DFT results

Within rev-vdW-DF2, the reaction MoHCp(CO)* → MoCp(CO)* + H* on Mo(110) is found to have a Mo-H distance in the transition state (breaking bond) of 3.04 Å, a magnitude of the transition state's imaginary frequency (rigid slab) of 697 cm-1, a net Bader charge on the adsorbate in the transition state of -1.29 e and a zero-point correction to the forward barrier of -0.04 eV.
Within rev-vdW-DF2, the reaction MoHCp2* → MoCp2* + H* on Mo/Si-terminated tetragonal MoSi2(110) is found to have a Mo-H distance in the transition state (breaking bond) of 2.95 Å, a magnitude of the transition state's imaginary frequency (rigid slab) of 186 cm-1, a net Bader charge on the adsorbate in the transition state of -0.48 e and a zero-point correction to the forward barrier of -0.07 eV.